Within PBE, CuGeInS4 [No. 82] is found to have an effective mass of electrons of 0.20 m_0.
Within PET-OMat-S (machine-learned potential), Cl3Mn3N [No. 221] is found to have a lowest optical-branch frequency at the BZ center (negative for an imaginary mode) of -196.6 1/cm.
Within LDA, MgGeP2 (magnesium germanium phosphide) [No. 122] is found to have a directional harmonic mean hole mass ⟨1/mh*⟩⁻¹ of 0.237 m_0.
GeN4SiZn2 [No. 7] (+3% biaxial strain in the (010) plane) was studied in PBEsol, where its cell length a equals 5.263 Å, its b-axis length equals 5.245 Å, its unit cell dimension c equals 8.365 Å, its density equals 5.311 g/cm³, its nearest-neighbor distance averaged over all atoms equals 1.854 Å and its minimum distance from Zn to its nearest neighbors equals 2.058 Å.